Computed values

Q: What does r²SCAN+rVV10 give for Ba6S5 (C2/m)?
A: The formation energy is -2.20 eV per atom.

Q: What does r2SCAN meta-GGA give for Bi4NbTi4 (I4/m)?
A: The DOS at the Fermi level (SOC included) is 0.65 per eV per atom.